Within r2SCAN+rVV10//rev-vdW-DF2, the reaction Rh(EtCp)(chd)* → Rh(cyclo[CH2CHCHCHCHCH])(EtCp)* + H* on Rh(211) precovered with 7.9 NH per nm² (1.78 nm² cell, chd: 1,3-cyclohexadiene) (remark: the same calculation in rev-vdW-DF2 missed its lab check on clean surfaces' barriers; the slab's lower magnetic state isn't used) is found to have an activation barrier relative to the adsorbed reactant of 1.79 eV and a TS energy vs. gas-phase reactant of 0.40 eV.

Within r2SCAN, a free-standing 1.12 nm thick (101) film of CuAl2 in I4/mcm (18 atomic layers, both faces Al-terminated and cut 0.34 Å above the next Cu layer, with 4.3 O atoms/nm² adsorbed in an ordered layer on the top face) (remark: this method missed its lab check on elements' work functions) is found to have an average work function of the top and bottom surfaces of 4.76 eV.

Within PBEsol ΔSCF on r2SCAN+rVV10 geometries, a surface Zn atom (bonded to H and 3 O; 1.4 Å below the adsorbate-free surface's top heavy atom) beside intact adsorbed trisilylamine on hydroxylated wurtzite ZnO(0001) surface with 5.6 OH per nm² in bridge sites (surface coverage 0.92 nm⁻²) (remark: its lab check passed, but had no case like this; the slab has an unscreened polarization field; the slab's own field lowers the top's lines by roughly 0.2 eV against the substrate's; at best metastable, as a reacted form is lower; a bond of the surface opens) is found to have a Zn 2p3/2 binding energy shift relative to the substrate peak of 0.32 eV.

Within rev-vdW-DF2, the elementary step CHCCHCCH* + O* → CHCCHCC* + OH* on Ir(100) (remark: this method missed its lab check) is found to have an E_act vs. separately adsorbed reactants of 0.89 eV.

One impact of a neutral 25 eV Ar atom on hydroxylated (1̄11) surface of monoclinic HfO₂, with 2.3 terminal and 2.3 bridging OH per nm², after 4.6 OH per nm² have been exchanged for F (normal incidence, impact parameter 1.81 Å to O (0.2 Å below the top) and 0.91 Å to another O (1.0 Å below the top), slab at 0 K, depths below the host's highest atom, negative above it) was studied in r2SCAN molecular dynamics (remark: one trajectory, not a mean), where its projectile depth position (t = 45.9 fs) equals 0.02 Å, its projectile depth position (t = 87.1 fs) equals -0.86 Å, its projectile depth position (t = 120 fs) equals -2.16 Å, its projectile depth position (t = 135 fs) equals -2.78 Å and its projectile depth position (t = 165 fs) equals -4.02 Å.

Within r2SCAN with semicore states, an amorphous ternary oxide containing indium and gallium in a mole ratio of 2 to 1 (pristine structure) (remark: such values missed their lab check; a learned potential made the glass) is found to have a mean absolute ¹⁷O quadrupolar coupling constant C_Q averaged over 8 quenched samples of 3.56 MHz, a ¹⁷O NMR quadrupolar coupling C_Q (mean absolute value, minimum over 8 melt-quench models) of 3.38 MHz, a site-averaged absolute NQCC (C_Q) of O-17, maximum among 8 quenched structures of 3.90 MHz, a 1σ spread in mean magnitude of C_Q for ¹⁷O between 8 independently quenched samples of 0.20 MHz, an average magnitude of the ⁷¹Ga quadrupole coupling constant C_Q, mean of 8 quenched samples of 19.1 MHz and an average magnitude of the ⁷¹Ga quadrupole coupling constant C_Q, minimum of 8 quenched samples of 16.2 MHz.

Within HSE06 ΔSCF on r2SCAN geometries, an O atom (neighbours Ga at 2.04 Å (which has 5 O), In at 2.15 Å (6 O), In at 2.18 Å (6 O), In at 2.22 Å (6 O)) in amorphous In-Ga oxide (In:Ga = 3:1) (defect-free, quenched sample 5) (remark: not checked against measurements; a learned potential made the glass) is found to have a XPS chemical shift ΔEb of the O 1s level relative to its mean in the defect-free film of 0.24 eV.

Within r2SCAN+rVV10//rev-vdW-DF2, SiH₂I₂* → SiH₂I* + I* on the Si-terminated tetragonal WSi₂(112) surface with 9.6 CO/nm² preadsorbed (lateral cell area: 1.24 nm²) (remark: not checked against measurements; the surface itself rearranges; the layer rearranges into a lower form than its reference; an adsorbed state may be short-lived; the layer has a lower arrangement that the search missed; the search may have missed a lower arrangement of the layer; may include a further rebuilding of the surface; the layer is metastable) is found to have a reaction energy with each species adsorbed separately of -1.85 eV.

aqueous [AsO3(C6H5O2)]²⁻ (tetrahedral, singlet, ligand bound by 1 phenolic O, protonated at phenolic O; ligand, in any protonation state: catecholate) was studied in B3LYP-D4/C-PCM with no outer waters, where its highest vibrational wavenumber in the harmonic approximation equals 3200 cm⁻¹.

Within HSE06-D3(BJ)//r2SCAN+rVV10, the reaction GaCl3(g) → GaCl2* + Cl* (dissociative adsorption; GaCl2 goes to the As atom and Cl to the Ga atom) at the two atoms of one dimer (bare Ga and bare As) on clean GaAs(001)-c(4×4)α (the dimer is the middle one of its block, 1.28 nm² cell) (remark: not checked against measurements) is found to have an energy of adsorption before reaction, with negative values for bound states of -1.59 eV and a reaction energy relative to the separated reactants of -1.27 eV.

Si2Cl6 adsorbed on hydroxylated β-Ga2O3(010), with 5.8 terminal OH and 5.8 bridging OH per nm² (coverage 0.73 per nm², intact) was studied in r2SCAN+rVV10 (remark: not checked against measurements; partly dissociated, with a bond stretched by over 18%; at best metastable, as a reacted form is lower in r2SCAN+rVV10; a bond of the surface opens), where its energy of adsorption, negative when adsorption is favorable equals -1.25 eV.

An O atom (bonded to 4 Zn; 3.53 Å from the defect) at an O vacancy (charge 0; the missing O was bonded to 1 In, 1 Ga and 2 Zn; nearest metals Zn at 1.8 Å, In at 1.9 Å, Zn at 1.9 Å, Ga at 2.5 Å and Zn at 3.4 Å) in amorphous phase of In-Ga-Zn-O with 1:1:2 cation stoichiometry was studied in r2SCAN (remark: not checked against measurements; a learned potential made the glass; with the core hole its sign may differ), where its initial-state oxygen 1s core-electron binding energy minus its mean value in the film without defects equals -0.01 eV and its initial-state O 1s core-level binding energy shift relative to the same atom in the defect-free structure equals -0.06 eV.

A C atom (bonded to 5 Ti at 2.04 to 2.10 Å; 2.1 Å from the defect's centre; 1.9 Å into the electrode from the electrode's outer plane) at a Ti vacancy (in the electrode's outer plane) in a stack of amorphous HfO₂ sandwiched between Ti₃AlC(001) electrodes was studied in LAK ΔSCF on r2SCAN geometries (remark: atoms' shifts narrowly missed their lab check; one small model of the interface; the stack's own moments are left out), where its C 1s CEBE (zero at EF, scale calibrated to one measured line) equals 281.70 eV and its C 1s core-level shift relative to the mean binding energy inside the defect-free electrode equals -0.42 eV.

Ta at the Σ3 (111)[11̄0] symmetric tilt grain boundary in bcc W (GB solute coverage = 1.44 atoms nm⁻²) was studied in r2SCAN (remark: this method missed its lab check), where its minimum segregation energy over all sites, relative to the most stable bulk W site (negative if bound) equals -0.22 eV.

An O atom (bonded to C; O-C 1.13 Å) of intact adsorbed Mo(CO)6 on bare β-Si3N4(0001) (coverage 0.67 per nm²) was studied in r2SCAN ΔSCF on r2SCAN+rVV10 geometries (remark: not checked against measurements; the surface is metastable, as it has a lower form; at best metastable, as a reacted form is lower), where its initial-state part of the O 1s shift (relative to O bonded to C in gaseous hexacarbonylmolybdenum) equals 0.90 eV.

Within PBEsol ΔSCF on r2SCAN+rVV10 geometries, a C atom (bonded to 3 H and Al; one of 2 alike) of intact adsorbed AlMe2(OiPr) on (101) facet of SiO₂ in the α-cristobalite phase capped with 4.9 F per nm² (surface coverage 0.61 nm⁻²) (remark: its lab check passed, but had no case like this) is found to have a C 1s core-level binding energy (CLBE, from the surface's pre-adsorption vacuum level, aligned to one measured peak) of 289.61 eV.